cubic CaRhCu₄ in F4̄3m | DFT-r2SCAN | electrical resistivity at 300 K 22.7 μΩ·cm
hexagonal LaAuAl in P6̄2m | DFT-r2SCAN | electrical resistivity at 300 K 68.6 μΩ·cm